Computed values

crystal & symmetry & method & result & observed \\
\hline
KNiF₆ & R3̄m & r2SCAN+U & E_form -1.56 eV/atom & - \\
CoBr₂ & P3̄m1 & r2SCAN+rVV10 & theoretical density 5.00 g/cm3; cohesive energy of the solid 3.28 eV/atom & density = 4.91 g/cm³ (hexagonal, 298 K), cohesive energy = 2.99 eV per atom (heats of formation) \\